First-principles data

crystal & space group & case & method & remark & result & measured \\
\hline
K2 O6 W1 Zr1 & P4/mmm & - & PBEsol & - & density of electronic states g(E) within roughly 0.2 eV on either side of the Fermi level 0.096 states/eV per atom & - \\
Mo4 Ta1 Ti1 & Amm2 & +0.8% uniaxial strain along [001] & PBE & - & density of electronic states g(E) within roughly 0.2 eV on either side of the Fermi level 0.650 states/eV per atom; strain energy per atom 0.716 meV atom⁻¹; uniaxial normal stress (compression negative) 1.739 GPa & - \\
orthorhombic nickel monosilicide & Pnma & +2% uniaxial strain along [001] & PBE & - & density of electronic states g(E) within roughly 0.2 eV on either side of the Fermi level 0.312 states/eV per atom; strain energy per atom 1.925 meV atom⁻¹; uniaxial normal stress (compression negative) 2.056 GPa & - \\
Mo1 N2 Ti1 & Pmm2 & - & LDA & doubtful & density of electronic states g(E) within roughly 0.2 eV on either side of the Fermi level 0.085 states/eV per atom & - \\
Co1 Ru1 Si2 & P2$_1$ & +2.4% shear strain between [010] and [100] & PBE & - & density of electronic states g(E) within roughly 0.2 eV on either side of the Fermi level 0.329 states/eV per atom; spin polarization near the Fermi level -19.73 %; maximum local spin moment 0.831 μB & - \\
LiMgH2 & P4/mmm & - & vdW-DF & - & density of electronic states g(E) within roughly 0.2 eV on either side of the Fermi level 0.227 states/eV per atom; mean Fermi velocity ⟨v$_F$⟩ 6.141 10⁵ m/s & - \\
Br6 Cs2 Hg1 Pb1 & P4/mmm & - & PBEsol & - & density of electronic states g(E) within roughly 0.2 eV on either side of the Fermi level 0.043 states/eV per atom & - \\
DyLaNi2C4 & Amm2 & - & PBEsol & - & density of electronic states g(E) within roughly 0.2 eV on either side of the Fermi level 1.000 states/eV per atom; spin polarization near the Fermi level -69.91 %; maximum local spin moment 4.703 μB & - \\
N1 Zn2 & R$\bar{3}$m & - & optB88-vdW & - & density of electronic states g(E) within roughly 0.2 eV on either side of the Fermi level 0.294 states/eV per atom; mean Fermi velocity ⟨v$_F$⟩ 6.561 10⁵ m/s & - \\
Fe1 Ni1 O6 Si2 & R$\bar{3}$ & -1% biaxial strain in the (0001) plane & PBE & - & density of electronic states g(E) within roughly 0.2 eV on either side of the Fermi level 0.472 states/eV per atom; spin polarization near the Fermi level -100 %; maximum local spin moment 3.708 μB; strain energy per atom 2.043 meV atom⁻¹; average in-plane normal stress (+ tensile, − compressive) -2.854 GPa & - \\
Al3 Co1 Ni2 & P4/mmm & - & PBE & - & density of electronic states g(E) within roughly 0.2 eV on either side of the Fermi level 0.476 states/eV per atom & - \\
Co3 Ni1 & P6$_3$/mmc & - & PBEsol & - & density of electronic states g(E) within roughly 0.2 eV on either side of the Fermi level 0.677 states/eV per atom; spin polarization near the Fermi level -53.36 %; maximum local spin moment 1.615 μB; ΔE relative to P2/m -14.23 meV atom⁻¹ & - \\
S1 Se3 Ti1 W1 & P3m1 & -1.5% biaxial strain in the (0001) plane & PBE+D3(BJ) & - & density of electronic states g(E) within roughly 0.2 eV on either side of the Fermi level 0.234 states/eV per atom; strain energy per atom 6.093 meV atom⁻¹; average in-plane normal stress (+ tensile, − compressive) -3.103 GPa & - \\
Nb1 Se2 Te2 W1 & P3m1 & -3% biaxial strain in the (0001) plane & rev-vdW-DF2 & - & density of electronic states g(E) within roughly 0.2 eV on either side of the Fermi level 0.717 states/eV per atom; strain energy per atom 24.99 meV atom⁻¹; average in-plane normal stress (+ tensile, − compressive) -5.473 GPa & - \\
FeNiBP & Pm & - & r2SCAN & - & density of electronic states g(E) within roughly 0.2 eV on either side of the Fermi level 0.511 states/eV per atom & - \\
As1 Cd2 I1 & P$\bar{6}$m2 & at 1 GPa & revPBE & - & density of electronic states g(E) within roughly 0.2 eV on either side of the Fermi level 0.220 states/eV per atom; mean Fermi velocity ⟨v$_F$⟩ 4.875 10⁵ m/s & - \\
Co3 Mn1 & Pm$\bar{3}$m & +1% biaxial strain in the (001) plane & PBEsol & doubtful & density of electronic states g(E) within roughly 0.2 eV on either side of the Fermi level 1.955 states/eV per atom; mean Fermi velocity ⟨v$_F$⟩ 2.135 10⁵ m/s; strain energy per atom 2.767 meV atom⁻¹; average in-plane normal stress (+ tensile, − compressive) 4.553 GPa & - \\
Al1 C1 Nb1 Ti1 & P$\bar{6}$m2 & - & PW91 & - & density of electronic states g(E) within roughly 0.2 eV on either side of the Fermi level 0.348 states/eV per atom & - \\
Pd2GeSi & P21/m & - & PBE & - & density of electronic states g(E) within roughly 0.2 eV on either side of the Fermi level 0.306 states/eV per atom & - \\
H1 Ni2 & R$\bar{3}$m & +1% uniaxial strain along [0001] & PBE & - & density of electronic states g(E) within roughly 0.2 eV on either side of the Fermi level 1.170 states/eV per atom; mean Fermi velocity ⟨v$_F$⟩ 2.151 10⁵ m/s; spin polarization near the Fermi level -53.88 %; maximum local spin moment 0.218 μB; strain energy per atom 0.583 meV atom⁻¹; uniaxial normal stress (compression negative) 2.341 GPa & - \\
Mo1 Re1 S4 & - & ultrathin sheet, +0.8% biaxial strain in its plane & PBE & - & density of electronic states g(E) within roughly 0.2 eV on either side of the Fermi level 0.585 states/eV per atom; strain energy per atom 1.023 meV atom⁻¹; average in-plane stress (tensile positive) 0.662 N/m & - \\
Ni1 Pd1 Si2 & Pmn2$_1$ & +5.4% shear strain between [001] and [100] & PW91 & - & density of electronic states g(E) within roughly 0.2 eV on either side of the Fermi level 0.320 states/eV per atom & - \\
rock-salt niobium monocarbide & - & - & PBE & - & density of electronic states g(E) within roughly 0.2 eV on either side of the Fermi level 0.371 states/eV per atom; mean Fermi velocity ⟨v$_F$⟩ 7.994 10⁵ m/s; E$_{Hill}$ 507.4 GPa; elastic stiffness constant C$_{12}$ 120.2 GPa; elastic stiffness constant C$_{44}$ 173.4 GPa & Young's modulus 580 GPa, C12 200 GPa (rock salt, single crystal), C44 150 GPa (rock salt, single crystal) \\
TiW & Pm-3m & +1.2% uniaxial strain along [111] & PBE & - & density of electronic states g(E) within roughly 0.2 eV on either side of the Fermi level 1.693 states/eV per atom; mean Fermi velocity ⟨v$_F$⟩ 4.397 10⁵ m/s; strain energy per atom 1.099 meV atom⁻¹; uniaxial normal stress (compression negative) 1.845 GPa & - \\